Computed values

1. the gas-phase dissociation GeCl(OH)3 → Ge(OH)3 + Cl: PBE0-D3(BJ)//ωB97X-D3(BJ) (remark: not checked against measurements) bond dissociation energy (BDE) at 0 K 4.05 eV
2. Rh(CO)2 → Rh(CO) + CO (gas phase): r2SCAN-D4//ωB97X-D3(BJ) (remark: not checked against measurements) bond dissociation energy (BDE) at 0 K 1.92 eV